Crystal & System & Theory & Remark & Result \\
\hline
(Mg, Si) co-doped layered hexagonal GaN with 16.7% Mg and 16.7% Si on the cation sites, layers held flat & clamped to the wurtzite phase's (0001) plane at -2% biaxial strain, one quasi-random Ga32Mg8Si8N48 cell & PBEsol & the same calculation in HSE06 missed its lab check & calculated band gap (counting any defect levels) 1.6 eV \\
bilayer of MoSiGeN4 (N-Ge-N-Mo-N-Si-N from the bottom) on MoSiGeN4 (N-Si-N-Mo-N-Ge-N from the bottom) in AbBcBbA BaAcAaB stacking & sites lettered from the bottom, anions in capitals & LDA & not checked against measurements & calculated band gap 1.2 eV \\
(Ca, Ti) co-doped layered hexagonal AlN with 8.33% Ca and 8.33% Ti on the cation sites, layers held flat & clamped to the wurtzite phase's (0001) plane at -2% biaxial strain, one quasi-random Al40Ca4Ti4N48 cell & r2SCAN+rVV10 & the same calculation in HSE06 missed its lab check & calculated band gap (counting any defect levels) 1.4 eV \\
HfO2:(Sc,V) in the polar Pca2₁ phase, on 9.38% and 9.38% of cation sites respectively & stress-free, one quasi-random Hf26Sc3V3O64 cell, uniform polarization reversal through the tetragonal structure & HSE06 on r2SCAN+rVV10 geometries & the tetragonal structure is distorted & calculated band gap (at the transition state) 3.5 eV \\
polar orthorhombic (Pca21) ZrO2 with N on 3.12% of the anion sites and compensating vacancies on 1.56% of the O sites & (111) film at -2% biaxial strain, Zr32O61N2 cell, lowest unconstrained path found for polarization reversal in 32 formula units & HSE06 on r2SCAN+rVV10 geometries & - & calculated band gap (at the transition state) 4.8 eV \\
Zn/Ta-substituted TiO2 with the α-PbO2 crystal structure (4 Ti-site Zn and 8 Ti-site Ta per 12 f.u.) & lowest arrangement found, stress-free, space group P-1 & HSE06 on r2SCAN+rVV10 geometries & not checked against measurements; the α-PbO2-type cell's phonons weren't tested & calculated band gap 4.7 eV \\
polar Pca2₁ HfO2 containing Sc on 6.25% of cation sites together with compensating O-site vacancies on 1.56% of O sites & clamped to the polar phase's (111) plane at +3% biaxial strain, in its own lowest orientation, one quasi-random Hf30Sc2O63 cell & LDA & not checked against measurements & calculated band gap (counting any defect levels) 3.6 eV \\
parallel bilayer of Bi2Se3 in AbCaB AbCaB stacking & sites lettered from the bottom, anions in capitals & optB86b-vdW & not checked against measurements & calculated band gap 0.6 eV \\
bilayer of H-WSeTe (Se-W-Te from the bottom) on H-WSeTe (Te-W-Se from the bottom) in AbA CbC stacking & sites lettered from the bottom, anions in capitals & rev-vdW-DF2 with spin-orbit coupling & not checked against measurements & calculated band gap 0.8 eV \\
(Ca, Ti) co-doped layered hexagonal Al0.75Sc0.25N with 8.33% Ca and 8.33% Ti on the cation sites, layers held flat & stress-free, one quasi-random Al28Sc12Ti4Ca4N48 cell & LDA & the same calculation in HSE06 missed its lab check & calculated band gap (counting any defect levels) 0.9 eV \\
ZrO2:(Sr,Nb) in the polar Pca2₁ phase, on 3.12% and 6.25% of cation sites respectively & stress-free, one quasi-random Zr29Nb2SrO64 cell, lowest unconstrained path found for polarization reversal in 32 formula units & HSE06 on r2SCAN+rVV10 geometries & - & calculated band gap (at the transition state) 4.8 eV \\
monolayer GaSe-type AlTe on a polar monolayer of α-In2Se3-type In2S3 & 1×1 on 1×1 cells, the polar layer strained to fit, the polar layer's dipole towards GaSe-type AlTe, which lies on its fourfold side & HSE06 on r2SCAN+rVV10 geometries & not checked against measurements & calculated band gap 1.4 eV \\
anatase cell of 16 TiO2 units with dysprosium replacing 1 of the titanium atoms and 1 H in the interstices & lowest arrangement found, stress-free, space group Pm & HSE06 on r2SCAN+rVV10 geometries & not checked against measurements; 4f levels left out & calculated band gap 3.7 eV \\
wurtzite GaN co-doped with Ca (16.7% of cation sites) and Si (16.7% of cation sites) & (0001) film at 0% biaxial strain, one quasi-random Ga32Ca8Si8N48 cell, lowest unconstrained path found for polarization reversal in 48 formula units & HSE06 on r2SCAN+rVV10 geometries & - & calculated band gap (at the transition state) 2.6 eV \\
parallel-stacked MgCl2 (top)/PtS2 (bottom) bilayer in the AbC BcA configuration & sites lettered from the bottom, anions in capitals, strained to a common lattice & HSE06 on r2SCAN+rVV10 geometries & not checked against measurements & calculated band gap 2.6 eV \\
3-layer stack of α-In2Se3-type In2S3 (fourfold side down) in AbBcA BcCaB CaAbC stacking & sites lettered from the bottom, anions in capitals & LDA & not checked against measurements; rough, as the gap is nearly or fully closed; a negative gap means that bands overlap & calculated band gap 0.0 eV \\
bilayer of GaSe-type Ga2SSe (S-Ga-Ga-Se from the bottom) on GaS in AbbA BaaB stacking & sites lettered from the bottom, anions in capitals, strained to a common lattice & LDA & not checked against measurements & calculated band gap 1.9 eV \\
orthorhombic antipolar ZrO2 (space group No. 61, Pbca) containing neodymium on 6.25% of its cation sites and charge-balancing oxygen vacancies on 1.56% of its O sites & clamped to the polar phase's (001) plane at -2% biaxial strain, in its own lowest orientation, one quasi-random Zr30Nd2O63 cell & r2SCAN+rVV10 & not checked against measurements; 4f levels left out & calculated band gap (counting any defect levels) 3.9 eV \\
Hf0.5Zr0.5O2:(Al,Ta) in the polar Pca2₁ phase, on 6.25% and 6.25% of cation sites respectively & clamped to the polar phase's (001) plane at -2% biaxial strain, in its own lowest orientation, one quasi-random Hf14Zr14Al2Ta2O64 cell & HSE06 on r2SCAN+rVV10 geometries & not checked against measurements & calculated band gap (counting any defect levels) 5.3 eV \\
monoclinic P21/c Hf0.75Zr0.25O2 doped with 6.25% Ge on the cation sites & stress-free, one quasi-random Hf23Zr7Ge2O64 cell & LDA & not checked against measurements & calculated band gap (counting any defect levels) 3.5 eV \\
Sc,Cl-codoped polar orthorhombic ZrO2 (Pca2₁) with Sc on 3.12% of cation sites and Cl on 1.56% of anion sites & stress-free, one quasi-random Zr31ScO63Cl cell, uniform polarization reversal through the tetragonal structure & HSE06 on r2SCAN+rVV10 geometries & - & calculated band gap (at the transition state) 5.5 eV \\
Hf0.5Zr0.5O2:(Y,W) in the polar Pca2₁ phase, on 12.5% and 6.25% of cation sites respectively & stress-free, one quasi-random Hf13Zr13Y4W2O64 cell, uniform polarization reversal with oxygen crossing the cation planes, through Pbcm & HSE06 on r2SCAN+rVV10 geometries & - & calculated band gap (at the transition state) 3.6 eV \\
a bilayer of H-MoSTe (S-Mo-Te from the bottom) in AbA CaC stacking & sites lettered from the bottom, anions in capitals & HSE06 on r2SCAN+rVV10 geometries & not checked against measurements; rough, as the gap is nearly or fully closed & calculated band gap 0.1 eV \\
Sr/Ge co-doped rocksalt GaN with 4.17% Sr and 4.17% Ge on the cation sites & stress-free, one quasi-random Ga44Sr2Ge2N48 cell & HSE06 on r2SCAN+rVV10 geometries & this method missed its lab check & calculated band gap (counting any defect levels) 1.5 eV \\